Task: estimate the rev-vdW-DF2 result for SiF4(ads) → SiF3(ads) + F(ads) over Si-precovered (14.4 per nm²) Ru/Si-terminated RuSi(110) of the CsCl type (periodic surface cell of 0.97 square nanometres) (remark: this method missed its lab check on clean surfaces' barriers).
Answer: activation barrier from the adsorbed reactant 0.96 eV, energy of the transition state relative to the gas-phase reactant 0.74 eV and energy of the transition state less that on the clean surface, both relative to the gas 0.07 eV

Q: What does HSE06 on r2SCAN+rVV10 geometries give for polar orthorhombic (Pca21) ZrO2 with Ti on 12.5% of the cation sites (film orientation (001), -2% biaxial strain, single quasi-random Zr28Ti4O64 supercell, lowest unconstrained path located for switching 32 formula units)?
A: The calculated band gap (at the transition state) is 4.65 eV.

Task: estimate the DD-r2SCAN result for the Si_Al-Ti_Al complex in wurtzite aluminum nitride (ground-state configuration in each charge state) (remark: not checked against measurements).
Answer: transition level above valence band (+1/0) 4.81 eV, pressure coefficient of the transition level's height above the valence band (+1/0) 15 meV/GPa and pressure coefficient of the transition level's depth below the conduction band (+1/0) 29 meV/GPa

Q: What does r2SCAN give for an O atom (neighbours Ga at 1.82 Å (which has 4 O), In at 2.12 Å (5 O), In at 2.14 Å (3 O); 3.41 Å from the defect) at an O vacancy holding one H (charge 0; as H on metal; the missing O was bonded to 2 In and 1 Ga; nearest metals Ga at 1.8 Å, In at 2.3 Å, Zn at 2.9 Å, In at 3.0 Å and Ga at 3.1 Å) in amorphous InGaZnO4 of low density (4.75 g/cm³) (remark: not checked against measurements; a learned potential made the glass; this form is never the stable one in HSE06)?
A: The isotropic ¹⁷O hyperfine coupling is -94.0 MHz, the principal ¹⁷O hyperfine value (smallest in size) is -83.0 MHz, the principal ¹⁷O hyperfine value (middle in size) is -83.0 MHz and the principal ¹⁷O hyperfine value (largest in size) is -115 MHz.

Q: What does r2SCAN on HSE06 geometries give for Hg_Si in zincblende SiGe (an ordered alloy, charge +1, spin 3/2, about Td symmetry, nucleus: Si with 4 Ge at 2.38 to 2.40 Å, 3.96 Å from the atom with the most spin, mean of 12 alike) (remark: the ground state is unsure; probably depends on the cell's size; sensitive to the k-mesh; the isotropic part lacks core polarization)?
A: The isotropic ²⁹Si hyperfine coupling a is -1.73 MHz and the axial ²⁹Si hyperfine coupling b (A∥ = a + 2b) is -1.12 MHz.

Q: What does HSE06 give for the N_O-Zn_Sn complex in cassiterite (tin dioxide) (charge 0, spin 1/2, about C1 symmetry, nucleus: Sn with 5 O at 2.03 to 2.08 Å and 1 N at 2.17 Å, 2.17 Å from the atom with the most spin)?
A: The net spin on the atom (in its Voronoi cell) is -0.003 electrons, the net s spin on the atom (in its PAW sphere) is -0.006 electrons, the net p spin on the atom (in its PAW sphere) is -0.005 electrons, the net d spin on the atom (in its PAW sphere) is 0.001 electrons and the net f spin on the atom (in its PAW sphere) is 0.003 electrons.

Q: What does DD-r2SCAN give for Mg on Si's site next to Si on C's site in 4H-SiC [P63mc] (on the hexagonal site of Si and the quasi-cubic site of C, net spin 2 μB at charge +2 and 1 μB at charge +1, in a metastable form at charge +2) (remark: it has rearranged away from the named sites; one charge is never the lowest (negative U); such barriers missed their lab check, and real ones can be far lower)?
A: The Marcus capture barrier (electron capture at charge +2) is 1.30 eV, the classical capture barrier from the configuration-coordinate curves (hole capture at charge +1) is 0.09 eV and the Marcus capture barrier (hole capture at charge +1) is 0.02 eV.

Task: estimate the r2SCAN ΔSCF result for the metal atom (of those within 4 Å) whose 1s level changes most at interstitial H (charge +1) in amorphous In-Ga-Zn-O (In:Ga:Zn = 3:1:1) (remark: not checked against measurements; a learned potential made the glass).
Answer: scatter (1σ) of the core-level Ga 2p binding-energy shift (over 4 sites where that is Ga) 0.14 eV

Q: What does r2SCAN+rVV10 give for the ligand transfer F* + AlCl3 → Cl* + AlFCl2, which hands Cl to a top Ga atom (originally bonded to 5 F) on GaF3(01-12) surface at its five-coordinated site (in-plane supercell area: 2.01 nm2) (remark: not checked against measurements; the ligand ends on another atom)?
A: The reaction energy (from the most strongly bound state found to the separated products) is 2.69 eV.

Q: What does dielectric-dependent r2SCAN hybrid on r2SCAN geometries give for a vacant C site at the Frank partial that borders an inserted extra plane in carbon (C) [Fd-3m, #227] (Burgers vector 1/3⟨111⟩, line along ⟨110⟩, fault plane (111), core structure: 5/7 ring, with every atom fourfold, one defect per 10.1 Å of line) (remark: the same calculation in r2SCAN missed its lab check in Si)?
A: The binding energy to the dislocation (positive if they attract, Fermi level at mid-gap, charge 0 at the core and -1 in the bulk) is 6.32 eV.

Q: What does LC-ωPBE-D3(BJ)/SMD//B3LYP-D4 with no outer waters give for the aqueous conversion of [ReO3(C2H4NO2)(H2O)] (distorted octahedral, singlet, ligand bound by 1 amine N and 1 carboxyl O) to [ReO3(C2H4NO2)] (trigonal bipyramidal, singlet, ligand bound by 1 amine N and 1 carboxyl O) (balanced by liquid water; ligand, in any protonation state: glycinate) (remark: not checked against measurements)?
A: The standard Gibbs energy change at 25 °C is 11.4 kJ/mol.

Task: estimate the LAK on r2SCAN geometries result for an O atom (bonded to 1 In and 2 Ga at 1.80 to 2.19 Å) in amorphous In-Ga-Zn-O (In:Ga:Zn = 2:3:1) (quenched sample no. 4, free of defects) (remark: such values missed their lab check; a learned potential made the glass).
Answer: quadrupole coupling C_Q of ¹⁷O 5.24 MHz

Task: estimate the harmonic transition-state theory on r2SCAN+rVV10//rev-vdW-DF2 result for the surface step WCl6* + Si* → WCl5* + SiCl* on the Si-terminated tetragonal WSi2(112) surface carrying 14.5 preadsorbed Si per nm² (periodic surface cell of 1.24 square nanometres) (remark: the same calculation in rev-vdW-DF2 missed its lab check on clean surfaces' barriers; the layer rearranges into a lower form than its reference; an adsorbed state may be short-lived; the surface itself rearranges; the search may have missed a lower arrangement of the layer).
Answer: log10 of the forward rate constant in s⁻¹ (200 °C, per site at unit coverages) 1.5, log10 of the forward rate constant in s⁻¹ (300 °C, per site at unit coverages) 3.5 and log10 of the forward rate constant in s⁻¹ (400 °C, per site at unit coverages) 4.9

Q: What does harmonic transition-state theory on r2SCAN+rVV10//rev-vdW-DF2 give for the reaction Hf(HN(CH3)2)(NH2)(Cp)* → Hf(NH2)(Cp)* + HN(CH3)2* on Hf/N-terminated HfN(100) (remark: the same calculation in rev-vdW-DF2 missed its lab check on barriers)?
A: The log10 of the forward rate constant in s⁻¹ (200 °C) is 12.4, the log10 of the forward rate constant in s⁻¹ (300 °C) is 12.6, the log10 of the forward rate constant in s⁻¹ (400 °C) is 12.7 and the log10 of the backward rate constant in s⁻¹ (300 °C, per site at unit coverages) is 4.6.

Task: estimate the PBE0-D3(BJ) on r2SCAN+rVV10 geometries result for the reaction P-O + CH3OH → P-OCH3 + H-O of one molecule with one P-O bond in BPSG dielectric containing three boron and two phosphorus atoms per 14 silicon atoms (represented by Si28B6P4O75) (mean of representative bonds, n = 3) (remark: the same calculation in r2SCAN+rVV10 missed its lab check on reaction energies; the glass is a bond-switching model).
Answer: reaction energy (from the free gas and the empty glass, negative if favourable) 0.13 eV

Task: estimate the transition-state theory on HSE06-D3(BJ)//r2SCAN+rVV10 result for the etch step CH3F(g) → CH3 (on 1 O) + F (on 2 Zr) (CH3F breaking its C-F bond) on ZrO2(001) (monoclinic, clean surface) (lateral cell size: 1.07 nm²) (remark: not checked against measurements; the surface is metastable, as it has a lower form).
Answer: log10 of the rate of crossing the barrier in s⁻¹ (from the gas at 1 Torr, per free site, 250 °C) -5.0, log10 of the rate of crossing the barrier in s⁻¹ (from the gas at 1 Torr, per free site, 600 °C) -2.0, log10 of the rate constant of crossing the barrier in s⁻¹ (from the adsorbed state, 25 °C) -11.4, log10 of the rate constant of crossing the barrier in s⁻¹ (from the adsorbed state, 250 °C) -1.2 and log10 of the rate constant of crossing the barrier in s⁻¹ (from the adsorbed state, 600 °C) 4.3

Q: What does optB86b-vdW on r2SCAN geometries give for In_Si in cobalt disilicide (CoSi2) [Fm-3m, #225] (element-rich limits at μi = μi(pure element) or where a vacancy formation energy reaches zero, other compounds neglected) (remark: not checked against measurements; may not be converged with the cell's size)?
A: The solution energy (Co-rich, In from bulk In) is 1.35 eV and the solution energy (Si-rich, In from bulk In) is 2.02 eV.

Q: What does r2SCAN-D4/SMD//B3LYP-D4 give for the Si-O bond-breaking step in the wet etch of Si(CH3)2(OH)-OSi(OH)3 (low-k organosilicate glass cluster model) by aqueous HF with H3PO4 (1 M pre-complexed etchant, +3 explicit H2O, associative route, alternative to the lowest route found) (remark: this method missed its lab check)?
A: The Gibbs energy barrier at 25 °C (largest rise from the reactants or any minimum reached first) is 71.3 kJ/mol.

Task: estimate the HSE06-D3(BJ)//r2SCAN+rVV10 result for the reaction O-H* + SiH3(NiPr2) → O-SiH3* + HNiPr2 (first ligand exchange) on hydroxylated β-Ga2O3(010) with 5.8 terminal OH nm⁻² plus 5.8 bridging OH nm⁻² (computational cell spanning 1.37 nm^2) (remark: not checked against measurements; other bonds change too).
Answer: reaction energy (from the separated reactants to the separated products) -0.71 eV, reaction energy (from the separated reactants to the adsorbed products, before desorption) -1.24 eV and desorption energy of the gaseous product 0.53 eV

Q: What does binary-encounter-Bethe (BEB) theory on Hartree-Fock orbitals with an ωB97M-V threshold give for gaseous SiF3(dmae) (name: (2-dimethylaminoethoxy)trifluorosilane) (remark: this method missed its lab check)?
A: The peak total electron-impact ionization cross section is 17.3 Å².

Q: What does DD-r2SCAN give for the B_Si-K_i complex in quartz (silica) [P3221, #154] (ground-state configuration in each charge state) (remark: the supercell may bias an open shell's anisotropy; not checked against measurements)?
A: The slope of the formation energy with tensile biaxial strain in the (001) plane (charge +1, Fermi level at the valence band top) is -147 meV/%, the slope of the formation energy with tensile strain under uniaxial stress along [100] (charge +1, Fermi level at the valence band top, minimum over orientations) is -118 meV/% and the slope of the formation energy with tensile strain under uniaxial stress along [100] (charge +1, Fermi level at the valence band top, maximum over orientations) is 14 meV/%.

Q: What does optB88-vdW//rev-vdW-DF2 give for SiH2I on Si-terminated NiSi2(111) with 8.7 Cl atoms per nm² preadsorbed (periodic surface cell of 1.15 square nanometres) (remark: the same calculation in rev-vdW-DF2 missed its lab check on clean surfaces; the surface itself rearranges; an adsorbed state may be short-lived)?
A: The formation energy (against SiH4(g), HI(g) and H2(g)) is -0.25 eV and the change in adsorption energy from the clean surface (positive if weaker) is 1.37 eV.

Task: estimate the r2SCAN result for an In atom (bonded to 6 O; 3.86 Å from the defect) at interstitial H (charge -1; as a hydroxyl; nearest metals Zn at 2.5 Å, Zn at 2.6 Å, In at 2.7 Å, In at 2.7 Å and In at 2.8 Å) in amorphous indium zinc oxide with an atomic In:Zn ratio of 5:1 (remark: such values missed their lab check, which had only other elements; a learned potential made the glass; it may ionize in a larger cell; metals trap two of the electrons, and in HSE06 such forms are almost never as stable as charge +1).
Answer: quadrupole coupling C_Q of ¹¹⁵In 135 MHz and field-gradient asymmetry η 0.88

Task: estimate the r2SCAN+rVV10//rev-vdW-DF2 result for the dissociation of adsorbed MoO2Br2 into adsorbed MoO2Br and Br on Zn-precovered Mo(110) (14.3 Zn atoms per nm²) (periodic surface cell of 1.12 square nanometres) (remark: the same calculation in rev-vdW-DF2 missed its lab check on clean surfaces' barriers).
Answer: activation barrier from the adsorbed reactant 0.01 eV, energy of the transition state relative to the gas-phase reactant -1.81 eV and energy of the transition state less that on the clean surface, both relative to the gas 3.94 eV

Q: What does LDA give for Ca/Si co-doped rocksalt Al0.67Sc0.33N with 8.33% Ca and 8.33% Si on the cation sites (fully relaxed Al24Sc16Si4Ca4N48 supercell, one special quasi-random structure) (remark: not checked against measurements)?
A: The lattice constant a is 4.237 Å.

Q: What does HISS + transition-state theory with a kT/h prefactor give for vacant O site near the boundary between non-crystalline HfO2 and non-crystalline SiO2 (model 2) (1.0 Å into the amorphous HfO2 from interface 1, total charge 0, reaction: the O vacancy + H2 → 2 H on its cations) (remark: one path at one site in one model; the H2 is bound to the site; not checked against measurements)?
A: The log10 of the zero-point-corrected reverse rate per second (at 125 °C) is -5.8 and the log10 of the zero-point-corrected reverse rate per second (at 400 °C) is 2.1.

Q: What does LAK on r2SCAN geometries give for an In atom (with a share of the trapped electrons; neighbours O at 2.14, 2.23, 2.25 and 2.30 Å; nearest metal Ga at 2.77 Å; 2.23 Å from the defect) at an O vacancy holding one H (charge -1; as H on metal; the missing O was bonded to 3 Ga; nearest metals Ga at 1.6 Å, In at 2.2 Å, Ga at 2.3 Å, Ga at 2.9 Å and Ga at 3.4 Å) in amorphous In-Ga oxide (In:Ga = 1:2) (remark: such values missed their lab check, which had only other elements; a learned potential made the glass; metals trap two of the electrons, and in HSE06 such forms are almost never as stable as charge +1)?
A: The quadrupole coupling C_Q of ¹¹⁵In is -217 MHz and the field-gradient asymmetry η is 0.57.

Q: What does r2SCAN+rVV10 give for polar orthorhombic (Pca21) Hf0.5Zr0.5O2 with Lu on 6.25% of the cation sites and compensating vacancies on 1.56% of the O sites (clamped to the polar phase's (111) plane at 0% biaxial strain, in its own lowest orientation, one quasi-random Hf15Zr15Lu2O63 cell)?
A: The effective coordination number of Lu is 6.3, the mean bond length of Lu is 2.217 Å, the effective coordination number of Hf is 6.7, the mean bond length of Hf is 2.131 Å, the effective coordination number of Zr is 6.6 and the mean bond length of Zr is 2.142 Å.

Task: estimate the optB88-vdW//rev-vdW-DF2 result for N2O* → N2* + O* on Ru(0001) with 1.9 chd per nm² (1.59 nm² cell, chd: 1,3-cyclohexadiene) (remark: the same calculation in rev-vdW-DF2 missed its lab check on clean surfaces' barriers).
Answer: activation barrier from the adsorbed reactant 0.11 eV, reverse activation barrier from the separately adsorbed products 2.99 eV and energy of the transition state relative to the gas-phase reactant -1.42 eV

Q: What does LAK on r2SCAN geometries give for an O atom (bonded to 3 Ga at 1.85 to 1.95 Å) (the lower in coupling of 2 such) in amorphous Ga-Zn oxide (Ga:Zn = 5:1) (defect-free, quenched sample 8) (remark: such values missed their lab check; a learned potential made the glass)?
A: The quadrupole coupling C_Q of ¹⁷O is 4.92 MHz.

Task: estimate the LAK + defect scattering theory result for the O_i-V_Al complex in Pd2Al3 [P-3m1, #164] (vacancy at the 1a Wyckoff position of Al) (remark: not checked against measurements; only metastable, as the same atoms are lower as a pair).
Answer: residual resistivity in the dilute limit (averaged over directions) 35.1 μΩ cm per at.%

Q: What does LC-ωPBE-D3(BJ)/SMD//B3LYP-D4 give for aqueous Si–Si oxidation with ClO⁻ as the oxidant at the SiH(OH)-Si edge unit of a Si(100) cluster model (ten-atom Si cage, dangling bonds saturated with hydrogen) (3 additional explicit water molecules, 1 M etchant, stepwise oxidation) (remark: this method missed its lab check; the change with temperature is unreliable; only the oxidant's O transfer was searched, and its Cl transfer may be much faster)?
A: The log10 of the Eyring rate per bond in s⁻¹ (80 °C, 1 mol/L of etchant) is 2.5.